Calculated properties

1. monoclinic ZrO2, F interstitial defect, net spin moment: 2 μB for charge +1, 1 μB for charge 0, metastable defect configuration for charge +1: hybrid DFT (HSE06) (remark: the same atoms are lower as another defect; the host itself traps this carrier about as well) trap level E_t − E_v (+/0) 0.27 eV, trap depth E_c − E_t (+/0) 5.02 eV
2. boron-doped wurtzite GaN (16.7% of cation sites), stress-free, Ga40B8N48 SQS supercell, one configuration, monodomain: r²SCAN+rVV10 (remark: not checked against measurements) second-order elastic constant C11 406 GPa, second-order elastic constant C12 144 GPa, second-order elastic constant C13 102 GPa, second-order elastic constant C33 396 GPa, second-order elastic constant C44 109 GPa